Computed values

When Mo2NbGe2 [P4/mbm, tetragonal] is calculated with AM05 (remark: doubtful), the DOS within ~0.2 eV of E_F is 0.867 states/eV per atom.